HSE06 gives near-interfacial V_O with a neighboring 2 O → 2 N substitution in the a-SiO2/a-InGaZnO4 stack (model 2) (0.5 Å into the amorphous InGaZnO4 from interface 2) (remark: one site in one model; a metastable level; the defect moves or rebonds away from this site; includes a wider rearrangement of the stack; an unsure charge correction; this method missed its lab check) an ε(+3/+2) − E_VBM, a-InGaZnO4 of 1.24 eV.

HISS gives an O vacancy with added 2 H near the interface of amorphous HfO2 on amorphous InGaZnO4 (0.0 Å into the amorphous HfO2 from interface 1) (remark: one site in one model; one charge is only metastable; the passivant doesn't stay bonded at the defect; the defect moves or rebonds away from this site; includes a wider rearrangement of the stack; its depth differs with its charge; the same calculation in HSE06 missed its lab check) an ε(+4/+3) − E_VBM, a-InGaZnO4 of 4.63 eV.